Q: What does MS-PBEl give for CoGe8IrPd2 (C2, No. 5)?
A: The theoretical band gap is 0.00 eV.

Task: estimate the vdW-DF2 result for In4GaPAs4 (Imm2).
Answer: theoretical band gap 0.00 eV

Task: estimate the HSE result for YbLa2O4I (P4/mmm) (+2% biaxial strain in the (001) plane) (remark: 4f levels left out).
Answer: theoretical band gap 3.94 eV

Task: estimate the GGA-PBEsol result for AgAu3Pd20 (I4/mmm, No. 139) (+1.6% strain applied along the [110] axis).
Answer: theoretical band gap 0.00 eV

Q: What does OFR2 give for Au2CaGa2Sr (P-3m1, No. 164)?
A: The theoretical band gap is 0.00 eV.

Task: estimate the r²SCAN result for Ga2Pd5Sr (Immm, No. 71) (+2.4% (100) biaxial strain, out-of-plane dimension fixed).
Answer: theoretical band gap 0.00 eV

Task: estimate the LAK result for B6VW4 (Cmmm, No. 65).
Answer: theoretical band gap 0.00 eV

Task: estimate the N12 result for HgSe3Te3Zn5 (P3m1, No. 156) (+4.5% [11-20]/[1-100] shear strain).
Answer: theoretical band gap 0.19 eV

Q: What does DD-RSH-CAM give for AlBGa4N6 (R3, No. 146)?
A: The theoretical band gap is 4.55 eV.

Q: What does r²SCAN give for N4Sn3Y (P63/mmc, No. 194)?
A: The theoretical band gap is 0.00 eV.

Task: estimate the HSE result for Fe4ZnGa3 (R-3m) (-2.4% uniaxial strain along [1-100], other dimensions held).
Answer: theoretical band gap 0.00 eV

Task: estimate the PBEsol+D3(BJ) result for Ga2STe (P3m1, No. 156) (P3m1 ordering, 17% unlike pairs) (remark: doubtful: the gap is so narrow that the bands may be crossed or inverted).
Answer: theoretical band gap 0.09 eV

Q: What does HSE06+D3 give for C20H14N2 (P-1)?
A: The theoretical band gap is 2.85 eV.

Q: What does r²SCAN+rVV10 give for TiSOCl6 (P-1) (-3% biaxial strain in the (001) plane)?
A: The theoretical band gap is 2.59 eV.

Task: estimate the vdW-DF-C09 result for Ba2O2PbS2 (P21/m, No. 11) (with the lattice vectors of Ba2GeO2S2).
Answer: theoretical band gap 0.91 eV

Task: estimate the DD-r²SCANH result for C38H22 (P21/c, No. 14) (pressurized to 0.5 GPa).
Answer: theoretical band gap 2.29 eV

Task: estimate the GGA-PBEsol result for Al4InPSb4 (R3m, No. 160).
Answer: theoretical band gap 0.00 eV

Q: What does HISS give for CeCu2LaSi2 (P-3m1, No. 164)?
A: The theoretical band gap is 0.00 eV.

Task: estimate the GGA-PBEsol result for Ba2CuBr6 (I4/mmm).
Answer: theoretical band gap 0.00 eV

Task: estimate the HSE result for AsFSe (P63mc, No. 186).
Answer: theoretical band gap 2.50 eV

Q: What does r²SCAN+D3(BJ) give for AsTe (Fm-3m) (+1% uniaxial strain along [001])?
A: The theoretical band gap is 0.00 eV.

Q: What does PBEsol+SOC give for HfTiVTe6 (P3m1) (+1.6% biaxial strain in the (0001) plane)?
A: The theoretical band gap is 0.00 eV.

Q: What does r²SCAN+D3(BJ)-ATM give for Li3AgI4 (Pmm2)?
A: The theoretical band gap is 3.52 eV.

Q: What does B3LYP give for SeSn2Te (Cm, No. 8) (+1% uniaxial deformation along [100], cell otherwise fixed)?
A: The theoretical band gap is 1.16 eV.

Q: What does GGA-PBEsol give for C2TiV2 (Immm, No. 71)?
A: The theoretical band gap is 0.00 eV.

Q: What does GGA-PBEsol give for N2STe2Y4 (C2/m, No. 12) (-0.8% strain applied along the [001] axis)?
A: The theoretical band gap is 0.58 eV.

Task: estimate the HISS result for IPPbSr (Pmm2, No. 25).
Answer: theoretical band gap 0.77 eV

Task: estimate the LDA result for C3N3V2W4 (P3m1, No. 156) (with the lattice vectors of Nb2W4C3N3).
Answer: theoretical band gap 0.00 eV

Task: estimate the DSH result for CdMg3Te6Zn2 (Cm, No. 8).
Answer: theoretical band gap 2.81 eV

Task: estimate the rMS-RPBEl result for Ni4Pd5 (Immm, No. 71) (AFM, alternating (100) planes).
Answer: theoretical band gap 0.00 eV

Task: estimate the HSE result for MnPd3 (P63/mmc, No. 194).
Answer: theoretical band gap 0.00 eV

Q: What does evGW0@r²SCAN give for InGaAlSb3 (Cm) (-1.5% uniaxial strain along [001]) (remark: doubtful: the k-mesh, or the interpolation on it, may be too coarse)?
A: The theoretical band gap is 1.18 eV.